The (100) surface of Ir2Rh [I4/mmm] (6.7 Å film) was studied in DFT-LDA, where its surface energy equals 3.78 J/m².
Within HSEsol, the (11-20) surface plane of FeCo3Pd2 [P3m1] (3.9 Å film) (remark: doubtful: it includes the strain energy of another functional's geometry) is found to have a surface energy of 1.92 J/m².
Within DFT-LDA, the (100) surface plane of U2Ni2Sn [P4/mbm] (6.7 Å film) (remark: doubtful: it includes the strain energy of another functional's geometry) is found to have a surface energy of 1.93 J/m².
The (111) surface plane of Sr2Ca6Ir [Fm-3m] (19.5 Å film) was studied in PET-MAD-S 1.6 (machine-learned potential), where its surface energy equals 0.37 J/m².